GGA-PBE run on Si3CGe2 (I-4m2) finished: electronic DOS in a window of about ±0.4 eV centered on the Fermi energy = 0.113 states/eV per atom
HSE06@PBE run on CuAu-ordered GaAlAs2 (P-4m2) finished: calculated largest energy gap near the Fermi level = 1.516 eV, calculated gap between the highest occupied and lowest unoccupied levels = 1.516 eV
PET-MAD-S 1.6 (machine-learned potential) run on IrPdGe (#129) finished: V/N = 15.7 A^3/atom
GGA-PBE run on PdNiGe (#129) finished: a-axis lattice constant = 3.640 Å, length of lattice vector c = 6.298 Å; vs experimental value: a = 3.595, c = 6.272 Å (PbFCl type, X-ray diffraction)